In-Zn-O in the amorphous phase (In:Zn at. ratio 1:5), O atom (bonded to 1 In and 3 Zn; 3.50 Å from the defect) at interstitial H (charge +1; as a hydroxyl; nearest metals Zn at 2.2 Å, Zn at 2.4 Å, Zn at 2.6 Å, Zn at 2.7 Å and In at 2.8 Å) / r²SCAN (remark: such values missed their lab check; a learned potential made the glass) / ¹⁷O quadrupole coupling constant (C_Q) 1.30 MHz / asymmetry parameter η of the electric field gradient tensor 0.66